| crystal | symmetry | theory | enthalpy of formation [eV per atom] |
|---|---|---|---|
| Mg6Au5As | Immm | DFT-r2SCAN | -0.6 |
| AmS2O9 | P-1 | DFT-r2SCAN | -1.6 |
| CsCd4As3 | R-3m | r²SCAN+rVV10 | -0.3 |
| tetragonal ScPd₆Zn | No. 123 | DFT-r2SCAN | -0.6 |